DFT results

Crystal  Space group  Case  Theory  Remark  Result  experiment
Fe3RuZn12  Amm2  -  DFT-HSE06  not the ground state  net magnetic moment 0.43 μB/atom  -
LaNiGe2 (001) surface  Pnma, #62  10.5 Å film  r²SCAN+rVV10  -  density of states within about 0.2 eV of the Fermi level 0.573 states/eV per atom  -
SrPdNiSb2  P4/nmm  (100) surface, 4.5 Å film  DFT (LDA)  doubtful: it includes the strain energy of another functional's geometry  surface energy 0.94 J/m2  -
Lu2O3  R-3c  -  DFT-HSE06  -  calculated widest gap near the Fermi level 5.862 eV; calculated gap between filled and empty levels 5.862 eV  Lu2O3 (cubic, Ia-3): band gap = 5.8 eV
CaNi4Si6 (001) surface  I-42m, #121  12.6 Å film  MACE-MPA-0 (machine-learned potential)  -  surface energy 1.22 J/m2  -
HC2N3 (110) surface  Cmc21, #36  11.6 Å film  DFT-HSE06  -  surface energy 0.36 J/m2  -
Cd2Zn4STe5  P1, #1  -  DFT-PBEsol  -  lattice constant a 4.316 Å; lattice constant b 7.475 Å; lattice constant c 11.40 Å  -
Fe2Co2Ge  R-3m, #166  -  DFT-HSE06  -  calculated band gap 0.00 eV  -